Computed values

[hybrid DFT (HSE06)] a Ga vacancy near the interface of Al2O3 on In0.5Ga0.5As(110), 9.1 Å into the In0.5Ga0.5As from interface 2, the lower (110) face of In0.5Ga0.5As against Al2O3, at a site bonded to 4 As (remark: one site in one model; the defect moves or rebonds away from this site; this method missed its lab check): isotropic part of the 115In hyperfine tensor at the atom with the largest spin, charge state +2 = 1006.7 MHz